1. reaction HfH(NH2)(Cp)* → HfH(NH2)* + (Cp)* on Hf/N-terminated HfN(100): harmonic transition-state theory on RPBE//rev-vdW-DF2 (remark: a much lower path may exist; DFT didn't follow the whole path) 200 °C forward rate constant, log10(k/s⁻¹) -5.3, 300 °C forward rate constant, log10(k/s⁻¹) -2.1, 400 °C forward rate constant, log10(k/s⁻¹) 0.2, log10 of the reverse reaction rate per site in s⁻¹ at unit coverages and 300 °C 6.9